W2C (P-31m), F migration by the interstitial mechanism, at the highest saddle for diffusion within the (001) plane, F next to 6 W and 3 C
functional: DFT-r2SCAN
energy ħω of the lower of the two F modes transverse to the diffusion path (frozen lattice): 32 meV
energy ħω of the higher of the two F modes transverse to the diffusion path (frozen lattice): 54 meV